{"compound": "Al₂GaInN₄", "space_group": "No. 111", "system": "carbon on the nitrogen site (C_N), 1 in 16", "method": "GGA-PBEsol", "net μ_spin per cell [μB]": 1, "maximum local spin moment [μB]": 0.302}